Computed values

## RhPt5 (P4/mmm, tetragonal)
DFT-PBEsol results
density of states within about 0.2 eV of the Fermi level: 1.751 states/eV per atom
shear modulus (Hill average): 85.36 GPa
Young's modulus (Hill average): 233.2 GPa
elastic constant C11: 422.3 GPa
elastic constant C12: 208.2 GPa
elastic constant C13: 243.3 GPa

## (1 0 0)-oriented Yb3Co surface (Pnma, orthorhombic), 10.7 Å thin film
DFT-PBEsol results
density of states within about 0.2 eV of the Fermi level: 7.655 states/eV per atom

## (1 0 1)-oriented rutile molybdenum dioxide surface (P4_2/mnm, tetragonal), 7.8 Å thin film
vdW-DF2 results
density of states within about 0.2 eV of the Fermi level: 0.553 states/eV per atom
spin polarisation near the Fermi level: 24.09 %
largest spin moment on one atom: 0.813 μB

## (0 0 1)-oriented Ca4PtAu surface (C2/c, monoclinic), 10.9 Å thin film
vdW-DF3-opt2 results
density of states within about 0.2 eV of the Fermi level: 0.649 states/eV per atom

## (10-11)-oriented HfNi6Ge6 surface (P6/mmm, hexagonal), 11.4 Å thin film
vdW-DF-cx results
density of states within about 0.2 eV of the Fermi level: 0.751 states/eV per atom

## (0 1 0)-oriented Au2AgIn2 surface (Pmmn, orthorhombic), 9.3 Å thin film
DFT-HSE06 results
remark: doubtful
density of states within about 0.2 eV of the Fermi level: 0.228 states/eV per atom

## (1 1 0)-oriented Ga8Sn surface (I4/mmm, tetragonal), 12.3 Å thin film
HLE17 results
remark: doubtful
density of states within about 0.2 eV of the Fermi level: 0.373 states/eV per atom

## (1 0 0)-oriented AgIn4 surface (I4/m, tetragonal), 10.3 Å thin film
WC results
remark: doubtful
density of states within about 0.2 eV of the Fermi level: 0.364 states/eV per atom

## Fe5Ge (P-3m1, trigonal)
DFT-HSE06 results
density of states within about 0.2 eV of the Fermi level: 0.279 states/eV per atom
spin polarisation near the Fermi level: -19.40 %
largest spin moment on one atom: 2.958 μB

## CoNi2Sn4 (C2/m), (001) surface, 10.0 Å film
GAM results
density of states within about 0.2 eV of the Fermi level: 0.569 states/eV per atom

## (1 1 0)-oriented LaHfRh2 surface (P4/mmm, tetragonal), 6.9 Å thin film
HSEsol results
density of states within about 0.2 eV of the Fermi level: 0.608 states/eV per atom

## Sc2NbZn (P4/mmm)
r2SCAN+SOC results
density of states within about 0.2 eV of the Fermi level: 0.824 states/eV per atom
mean Fermi velocity: 3.106 10⁵ m/s

## (1 0 0)-oriented TaMo6 surface (I4/mmm, tetragonal), 6.3 Å thin film
DFT-r2SCAN results
remark: doubtful: the cells may differ in a second way, such as a distortion that only some of them made, so their differences needn't come from the stated change
density of states within about 0.2 eV of the Fermi level: 0.948 states/eV per atom

## (10-10)-oriented SrRh2 surface (P6_3/mmc, hexagonal), 9.3 Å thin film
DFT-r2SCAN results
density of states within about 0.2 eV of the Fermi level: 1.003 states/eV per atom

## La2BiS (R-3m, rhombohedral)
DFT-HSE06 results
density of states within about 0.2 eV of the Fermi level: 0.402 states/eV per atom
mean Fermi velocity: 5.755 10⁵ m/s

## Ag2CuAl2 (R-3m), (0001) surface, 10.7 Å film
DFT-PBEsol results
remark: doubtful
density of states within about 0.2 eV of the Fermi level: 0.282 states/eV per atom

## (11-20)-oriented Ti2TaMo3 surface (P3m1, trigonal), 4.5 Å thin film
r2SCAN+SOC results
density of states within about 0.2 eV of the Fermi level: 1.635 states/eV per atom

## triiron silicide (Fe3Si) (P6_3/mmc, hexagonal), (0001) face, 4.1 Å thin film
rVV10 results
density of states within about 0.2 eV of the Fermi level: 1.157 states/eV per atom
spin polarisation near the Fermi level: -6.86 %
largest spin moment on one atom: 2.106 μB
magnetocrystalline anisotropy (positive for an easy axis): 0.351 meV/atom
magnetocrystalline anisotropy per area of the film (positive for an easy axis): 2.069 mJ/m²
orbital moment of the most magnetic element: 0.054 μB

## (0 0 1)-oriented ZrTiN surface (C2/m, monoclinic), 19.7 Å thin film
r2SCAN+SOC results
density of states within about 0.2 eV of the Fermi level: 0.794 states/eV per atom

## W2ReS4Se2 (Cm, monoclinic), two-dimensional (2D) nanosheet, layer count 1
SG4 results
density of states within about 0.2 eV of the Fermi level: 0.597 states/eV per atom

## (0 0 1)-oriented Pd8InSn2 surface (Immm, orthorhombic), 18.2 Å thin film
r2SCAN+D3(BJ)-ATM results
remark: doubtful
density of states within about 0.2 eV of the Fermi level: 0.323 states/eV per atom

## (0 1 0)-oriented Sr5Ca2 surface (C2/m, monoclinic), 8.7 Å thin film
r2SCAN+D4 results
density of states within about 0.2 eV of the Fermi level: 1.210 states/eV per atom

## cupric bromide (CuBr2) (C2/m, monoclinic), two-dimensional (2D) nanosheet, layer count 1
rev-vdW-DF2 results
density of states within about 0.2 eV of the Fermi level: 0.885 states/eV per atom

## Ta4NbC5 (I4/m), (001) surface, 8.9 Å film
v2-sregTM results
remark: doubtful
density of states within about 0.2 eV of the Fermi level: 0.293 states/eV per atom

## (1 0 1)-oriented Hf5MnRh4 surface (P4/mmm, tetragonal), 9.4 Å thin film
DFT-HSE06 results
remark: doubtful
density of states within about 0.2 eV of the Fermi level: 0.570 states/eV per atom

## MgPdGa, (10-10) surface slab, film thickness ~8 Å, plane indexed on the ordered lattice
MS0 results
density of states within about 0.2 eV of the Fermi level: 0.404 states/eV per atom

## PtGaSi (P4/nmm), (100) surface, 10.3 Å film
DFT (LDA) results
remark: doubtful
density of states within about 0.2 eV of the Fermi level: 0.409 states/eV per atom

## (0 1 0)-oriented Ir2Al8Ge surface (C2/m, monoclinic), 7.1 Å thin film
DFT-PBEsol results
density of states within about 0.2 eV of the Fermi level: 0.386 states/eV per atom

## (1 0 0)-oriented CaAg2GeSi surface (I4mm, tetragonal), 4.3 Å thin film
HSE03 results
density of states within about 0.2 eV of the Fermi level: 0.461 states/eV per atom

## (11-20)-oriented RhNiCu2 surface (R-3m, rhombohedral), 7.7 Å thin film
MS-B86bl results
density of states within about 0.2 eV of the Fermi level: 0.876 states/eV per atom
spin polarisation near the Fermi level: -38.77 %
largest spin moment on one atom: 0.797 μB

## Sr2AuCu (P21/m)
DFT-PBEsol results
density of states within about 0.2 eV of the Fermi level: 0.535 states/eV per atom

## (1 1 0)-oriented Nb5WMn4 surface (P4/mmm, tetragonal), 8.7 Å thin film
DFT-PBEsol results
density of states within about 0.2 eV of the Fermi level: 0.939 states/eV per atom
spin polarisation near the Fermi level: -10.34 %
largest spin moment on one atom: 1.257 μB